First-principles data

Crystal	Case	Functional	Remark	Shortest bond length In-Cu (to the surface) [Å]	Longest bond length In-Cu (to the surface) [Å]	Height above the adsorbate-free surface's top heavy atom [Å]
pristine Cu(111)	In atom (bonded to 3 Cu of the surface) of reacted InI3 (split into In (on Cu) and 3 × I (on Cu)), coverage 1.14 per nm²	r²SCAN+rVV10	other products may be lower	2.69	2.93	2.4